Simulation summary

1. MnAuSe2 (R-3m): DFT (r2SCAN) mean Bader basin volume (Mn) 11.2 Å³, mean Bader basin volume (Au) 29.7 Å³, mean Bader basin volume (Se) 26.1 Å³